Formula & Case & Theory & Shortest H-Mo distance (adsorbate H, surface Mo) [Å] \\
\hline
adsorbed H atom on CH$_2$CHCH$_2$-precovered Mo(110), CH$_2$CHCH$_2$ precoverage 2.7 × 10¹⁴ cm⁻² & surface cell area 1.12 nm² & rev-vdW-DF2 & 1.95 \\